Computed values

r2SCAN run on BaAg5In (No. 119) finished: Ba 5d contribution to N(EF) in states per eV per Ba atom = 0.67, Ag 4d contribution to N(EF) in states per eV per Ag atom = 0.034, In 5s contribution to N(EF) in states per eV per In atom = 0.088, In 5p contribution to N(EF) in states per eV per In atom = 0.42
r2SCAN run on Pd2Cu9Au (No. 123) finished: Pd 4d contribution to N(EF) in states per eV per Pd atom = 0.15, Cu 3d contribution to N(EF) in states per eV per Cu atom = 0.12, Au 5d contribution to N(EF) in states per eV per Au atom = 0.049